DFT results

Calculations on a neutral Co vacancy in orthorhombic CoCuAl6 (#47) (32-atom simulation cell) with HSE06 yield a DOS near E_F (about ±0.4 eV) of 0.350 states/eV per atom.
Calculations on hexagonal KZnP (#187) with PBEsol yield a theoretical band-gap energy of 0.8 eV.
With rVV10, we obtain for a sheet of orthorhombic InGaS2Se (#36) (thickness of 2 layers) a cleavage energy of 0.4 J m⁻².
With HSE06, we obtain for a (0 1 0) slab of orthorhombic Hf3Rh2CuGaAl2 (#38) (film thickness 18.5 Å) a theoretical band-gap energy of 0.0 eV.
With r2SCAN+D4, we obtain for rhombohedral Ga3AlN3P (#160) a theoretical widest band gap in the vicinity of the Fermi level of 0.447 eV and a theoretical electronic gap between occupied and empty levels of 0.447 eV.
With HSE06, we obtain for a (0 1 0) slab of monoclinic ordered AlP0.8Sb0.2 (#8) (film thickness 5.9 Å) a theoretical band-gap energy of 0.9 eV.
With N12, we obtain for tetragonal Ca2Mn3NiAs4 (#115) a net magnetization of 1.0 μ_B/atom.
Calculations on a (1 0 0) slab of tetragonal MoCoNi2 (#139) (film thickness 3.5 Å) with HSE06 yield a theoretical band-gap energy of 0.0 eV.
With HSE06, we obtain for triclinic ordered Zr0.5Ti0.5Si2 (#2) a DOS near E_F (about ±0.4 eV) of 0.203 states/eV per atom.
Calculations on a (1 0 0) slab of monoclinic Pt5Sn (#12) (film thickness 8.3 Å) with HISS yield a theoretical band-gap energy of 0.0 eV.
Calculations on a (1 1 1) slab of cubic ordered Mg2Si0.25Sn0.75 (#221) (film thickness 7.7 Å) with r²SCAN yield an E_surf of 0.5 J m⁻².
Calculations on GaAl5N6 (P3m1) with WC yield a theoretical widest band gap in the vicinity of the Fermi level of 3.434 eV and a theoretical electronic gap between occupied and empty levels of 3.434 eV.
Calculations on orthorhombic Fr4Zn2Cd2SbAs3 (#44) with r²SCAN yield a V/N of 36 Å³ per atom.
With rVV10, we obtain for a neutral Ca vacancy in portlandite CaH2O2 (45-atom supercell, referenced to the pure elements) a formation enthalpy of 10.2 eV.
With PET-OMat-S (machine-learned potential), we obtain for a (1 1 0) slab of cubic CrIrAl2 (#225) (film thickness 8.5 Å) an E_surf of 1.6 J m⁻².
Calculations on monoclinic VNbO4 (#12) with PBEsol+SOC yield a net magnetization of 0.3 μ_B/atom.
Calculations on a neutral As-on-Sn antisite (8-fold site) in Sn3As2Se6 (P-3) (33-atom cell, from the pure elements) with MS0 (remark: doubtful: it includes the strain energy of another functional's geometry) yield a formation enthalpy of 1.9 eV.
With r2SCAN+D3(BJ), we obtain for Ga substituting for Si in monoclinic ordered Ge0.75Si0.25C (#6) (on 1 of 4 sublattice sites) a ΔE_sub of -0.1 eV.
Calculations on Ti12Cu3Ni (I4/mmm) with HSE06 yield a theoretical band-gap energy of 0.0 eV.
With vdW-DF3-opt1, we obtain for orthorhombic Mg2InBi (#59) (remark: doubtful) a DOS near E_F (about ±0.2 eV) of 0.432 states/eV per atom.
With r²SCAN, we obtain for a (11-20) slab of rhombohedral AuCrTe2 (#166) (film thickness 7.9 Å) an avg. NN distance r_NN of 2.613 Å, a distance between the top and bottom atomic planes of the slab of 6.066 Å and a shortest interatomic distance of 2.567 Å.
Calculations on a neutral Zn vacancy (site 4 of 5) in Hg3Zn5S6Se2 (P3m1) (48-atom cell, from the pure elements) with LDA (remark: doubtful: it includes the strain energy of another functional's geometry) yield a formation enthalpy of 3.1 eV.
Calculations on trigonal ZrWMo2S8 (#156) with r2SCAN+rVV10 yield a cell parameter a of 3.265 Å and a c-axis lattice parameter of 24.80 Å.
Calculations on rhombohedral Ba2LaNbO6 (#148) with DD-r2SCANH yield a theoretical widest band gap in the vicinity of the Fermi level of 5.365 eV and a theoretical electronic gap between occupied and empty levels of 5.365 eV.
With HISS, we obtain for I substituting for Cl in tetragonal CsCdCl2Br (#123) (on 1 of 12 sublattice sites) a theoretical widest band gap in the vicinity of the Fermi level of 2.804 eV and a theoretical electronic gap between occupied and empty levels of 2.804 eV.
With PET-OMAD-S (machine-learned potential), we obtain for monoclinic Cd4Zn2S3Te3 (#8) a θ_D from elastic constants of 193.5 K.
Calculations on neutral antisite Nb on the Ta sublattice in orthorhombic Li2TaNbO6 (#25) (40-atom simulation cell) with HSE06 yield a theoretical widest band gap in the vicinity of the Fermi level of 3.388 eV and a theoretical electronic gap between occupied and empty levels of 3.388 eV.
With r²SCAN, we obtain for Sn substituting for As (site 1 of 2) in orthorhombic In2Al2PAs3 (#38) (on 1 of 12 sublattice sites) a cell parameter a of 4.084 Å, a lattice parameter b of 8.347 Å, a c-axis lattice parameter of 11.84 Å, a mean dopant–neighbour distance over the 4 closest atoms of 2.694 Å and a relative change in mean atomic volume of 1.597 %.
Calculations on orthorhombic Y2S2Se (#71) with PBEsol (remark: doubtful) yield a hole effective mass (harmonic mean over directions) of 0.637 m_0.
With PBEsol, we obtain for La substituting for Y in MgY2Ni9 (C2/m) (1 in 6) a DOS near E_F (about ±0.4 eV) of 0.976 states/eV per atom, a DOS spin polarization near E_F of -19.53 %, a total spin moment per cell of 5.297 Bohr magnetons and a maximum site-projected spin moment of 0.325 Bohr magnetons.
With DD-r2SCANH, we obtain for rhombohedral NaAg2AlF6 (#148) a theoretical widest band gap in the vicinity of the Fermi level of 7.205 eV and a theoretical electronic gap between occupied and empty levels of 7.205 eV.
With SOGGA, we obtain for the (001) surface of Pt4In (Imma) (20.8 Å film) a workfunction of 4.7 eV.